Calculated properties

BaCu₂In(112̄0) (R3̄m), 6.7 Å thin film | r2SCAN | theoretical VBM–CBM gap 0.00 eV